Calculated properties

SnSi$_{2}$O$_{6}$ (C2, monoclinic), at a pressure of 4 GPa; DFT-LDA; hole eff. mass (directional harmonic avg.) 2.734 m0
PbCu$_{2}$GeS$_{4}$ (I$\bar{4}$, tetragonal), (001)-plane biaxial strain: +2.4%; DFT (PBEsol); hole eff. mass (directional harmonic avg.) 0.818 m0; E$_{strain}$ 3.829 meV per atom; ⟨σ$_{∥}$⟩ (tension positive) 1.159 GPa
α-Ga2O3 (R-3c), -1.5% uniaxial strain along [1-100]; DFT-LDA (remark: doubtful); hole eff. mass (directional harmonic avg.) 1.287 m0
AgLa$_{3}$GeS$_{7}$ (P6$_{3}$, hexagonal), (0001)-plane biaxial strain: -2%; r2SCAN meta-GGA; hole eff. mass (directional harmonic avg.) 0.978 m0; E$_{strain}$ 6.158 meV per atom; ⟨σ$_{∥}$⟩ (tension positive) -2.009 GPa
Mn$_{3}$MgSe$_{4}$ (P$\bar{4}$m2, tetragonal); DFT-LDA (remark: doubtful); hole eff. mass (directional harmonic avg.) 2.222 m0
TaYO$_{4}$ (C2/m, monoclinic); AM05 (remark: doubtful); hole eff. mass (directional harmonic avg.) 7.779 m0
Al3PAs2 (Imm2); PBE+D3; hole eff. mass (directional harmonic avg.) 0.273 m0; modulus of rigidity (Hill average) 42.68 GPa; isotropic Young's modulus in the Voigt–Reuss–Hill (VRH) scheme 107.7 GPa; Poisson's ratio (Voigt–Reuss–Hill average) 0.262; hardness (Vickers, empirical estimate) 6.444 GPa
AlB$_{5}$N$_{6}$ (P$\bar{6}$2m, hexagonal), +3% [1$\bar{1}$00] uniaxial strain; DFT-LDA (remark: doubtful); hole eff. mass (directional harmonic avg.) 1.042 m0
Al$_{2}$In$_{5}$N$_{7}$ (C2, monoclinic), (001)-plane biaxial strain: +1.6%; DFT (PBEsol); hole eff. mass (directional harmonic avg.) 0.170 m0; E$_{strain}$ 4.632 meV per atom; ⟨σ$_{∥}$⟩ (tension positive) 3.406 GPa
ilmenite SnCdO$_{3}$ (R$\bar{3}$, rhombohedral); DFT (PBE) (remark: doubtful); hole eff. mass (directional harmonic avg.) 2.571 m0
BaFBr (P4/nmm, tetragonal), constrained to the BaFCl lattice; DFT (PBEsol); hole eff. mass (directional harmonic avg.) 0.973 m0
Zn$_{2}$Mg$_{2}$S$_{3}$Se (P3m1, trigonal), (10$\bar{1}$0)-plane biaxial strain: +1.6%; DFT (PBEsol); hole eff. mass (directional harmonic avg.) 0.561 m0; E$_{strain}$ 3.115 meV per atom; ⟨σ$_{∥}$⟩ (tension positive) 1.605 GPa
In$_{3}$BiO$_{6}$ (R3, rhombohedral); DFT-LDA; hole eff. mass (directional harmonic avg.) 2.196 m0; modulus of rigidity (Hill average) 54.16 GPa; isotropic Young's modulus in the Voigt–Reuss–Hill (VRH) scheme 145.4 GPa; elastic stiffness constant C$_{11}$ 265.9 GPa; elastic stiffness constant C$_{12}$ 154.1 GPa
TiSnMg$_{2}$O$_{6}$ (P4/mmm, tetragonal); DFT (PBEsol) (remark: doubtful); hole eff. mass (directional harmonic avg.) 1.394 m0
SnSiO$_{4}$ (P2$_{1}$/c, monoclinic), -1% [100] uniaxial strain; TPSS; hole eff. mass (directional harmonic avg.) 1.435 m0; E$_{strain}$ 0.859 meV per atom; σ$_{uniaxial}$ (tensile > 0) -2.517 GPa
BiSr$_{3}$NaO$_{6}$ (R$\bar{3}$c, rhombohedral); DFT (PBE) (remark: doubtful); hole eff. mass (directional harmonic avg.) 2.412 m0
Al$_{2}$YLaO$_{6}$ (P4/mmm, tetragonal), shear strain of +2.25% between the [110] and [001] directions; vdW-DF-cx; hole eff. mass (directional harmonic avg.) 0.843 m0
SrZn2P2 (P-3m1), +3% shear strain between [11-20] and [0001]; DFT (PBEsol); hole eff. mass (directional harmonic avg.) 0.217 m0; E$_{strain}$ 1.980 meV per atom; tangential stress 1.077 GPa
TiZrZn$_{2}$O$_{6}$ (C2/m, monoclinic), (001)-plane biaxial strain: +1%; DFT (PBE) (remark: doubtful); hole eff. mass (directional harmonic avg.) 0.870 m0
Al$_{2}$BiLaO$_{6}$ (Imm2, orthorhombic); DFT (PBEsol) (remark: doubtful); hole eff. mass (directional harmonic avg.) 1.484 m0
Pb4Zr2Sb2O13 (Imm2), at 9 GPa; DFT (PBE) (remark: doubtful); hole eff. mass (directional harmonic avg.) 0.861 m0
ZrHfS$_{4}$ (P$\bar{3}$m1, trigonal), -1.5% [1$\bar{1}$00] uniaxial strain; PBE+D3(BJ); hole eff. mass (directional harmonic avg.) 0.612 m0; E$_{strain}$ 2.300 meV per atom; σ$_{uniaxial}$ (tensile > 0) -2.128 GPa
RbOH (P2$_{1}$/m, monoclinic), (010)-plane biaxial strain: -0.75%; DFT (PBEsol) (remark: doubtful); hole eff. mass (directional harmonic avg.) 1.850 m0
W$_{2}$ScNaO$_{8}$ (I$\bar{4}$, tetragonal); r2SCAN meta-GGA (remark: doubtful); hole eff. mass (directional harmonic avg.) 2.095 m0